Relaxed structures from a DFT study of the gas-phase silylation NbH3Cp2 + Si2H6 → NbH2(SiH3)Cp2 + SiH4

They can include metastable forms and fragments. Learned potentials proposed many of the starting structures.

A free molecule (10 C, 15 H, 1 Nb and 1 Si atoms, singlet), relaxed in ωB97X-D3(BJ):
27
pbc="F F F"
Nb -0.039 0.022 0.02
C -1.685 0.509 1.672
H -2.365 -0.266 2.022
C -0.431 0.832 2.24
H 0.021 0.361 3.11
C 0.138 1.889 1.469
H 1.095 2.37 1.655
C -0.797 2.25 0.454
H -0.673 3.05 -0.273
C -1.912 1.388 0.568
H -2.796 1.397 -0.07
C -1.459 -1.077 -1.525
H -2.412 -0.632 -1.813
C -1.249 -1.965 -0.428
H -2.013 -2.315 0.265
C 0.121 -2.312 -0.394
H 0.599 -2.995 0.305
C 0.773 -1.615 -1.461
H 1.814 -1.731 -1.754
C -0.22 -0.872 -2.174
H -0.046 -0.269 -3.063
H 1.052 -0.717 1.146
H 0.624 1.126 -1.137
Si 2.496 0.335 -0.175
H 3.327 -0.852 0.211
H 3.016 0.646 -1.548
H 3.021 1.446 0.679
